Simulation summary

[LDA] NbTe (niobium monotelluride) (P63/mmc, #194): minimum optical phonon frequency ω_min at the Γ point (imaginary modes negative) = 132.3 1/cm